Computed values

a free-standing (-111) film of 5 cation layers cut from monoclinic (P21/c) Hf0.5Zr0.5O2, Hf and Zr in alternate planes, with 1 NH3 taken up on each face per 44 Å² cell; r2SCAN+rVV10 (remark: not checked against measurements); surface excess stress parallel to the cell edge of length 6.73 Å (positive values indicate tension): 3.94 N/m; surface stress τ transverse to the 6.73 Å unit-cell edge (τ > 0 tensile): 2.50 N/m; abs. shear surface stress (along the 6.73 Å cell axis): 0.34 N/m